Simulation summary

ZnCrF$_6$ (R$\bar{3}$, rhombohedral)
functional: r2SCAN+U
constant-volume specific heat capacity at 298 K: 0.708 J/g·K

wurtz-kesterite Li$_2$ZnSnS$_4$
functional: r2SCAN
constant-volume specific heat capacity at 298 K: 0.537 J/g·K

Hg$_2$SO$_4$ (dimercury sulfate) (P2/c, monoclinic)
functional: r2SCAN+rVV10
constant-volume specific heat capacity at 298 K: 0.253 J/g·K

BaAsF$_5$ (Pbcm, orthorhombic)
functional: r2SCAN
constant-volume specific heat capacity at 298 K: 0.501 J/g·K

rhombohedral holmium oxide fluoride
functional: r2SCAN
constant-volume specific heat capacity at 298 K: 0.309 J/g·K

SnSe (stannous selenide) (P2$_1$/m, monoclinic)
functional: r2SCAN+rVV10
constant-volume specific heat capacity at 298 K: 0.246 J/g·K

antiperovskite Sr$_3$SbN
functional: r2SCAN+rVV10
constant-volume specific heat capacity at 298 K: 0.294 J/g·K

cristobalite-type boron arsenate
functional: r2SCAN
constant-volume specific heat capacity at 298 K: 0.581 J/g·K

CaS2O7 (P-1)
functional: r2SCAN
constant-volume specific heat capacity at 298 K: 0.737 J/g·K

jadeite (NaAlSi$_2$O$_6$)
functional: r2SCAN
constant-volume specific heat capacity at 298 K: 0.787 J/g·K

Ca$_2$Si$_5$N$_8$ (Cc, monoclinic)
functional: r2SCAN
constant-volume specific heat capacity at 298 K: 0.671 J/g·K

Sr6BiAl(BO3)6 (R-3)
functional: r2SCAN
constant-volume specific heat capacity at 298 K: 0.485 J/g·K

Bi2(SeO4)(TeO3)2 (C2/c)
functional: r2SCAN
constant-volume specific heat capacity at 298 K: 0.320 J/g·K

AgFeV2O7 (P-1)
functional: r2SCAN+U
constant-volume specific heat capacity at 298 K: 0.549 J/g·K

GaPSe3S (P1)
functional: r2SCAN+rVV10
constant-volume specific heat capacity at 298 K: 0.364 J/g·K

ussingite (Na$_2$AlSi$_3$O$_8$(OH))
functional: r2SCAN
constant-volume specific heat capacity at 298 K: 0.824 J/g·K